{"formula": "CsMnH3", "sg": "R-3m", "xc": "r2SCAN+rVV10", "total magnetic moment per atom [μB/atom]": 0.8}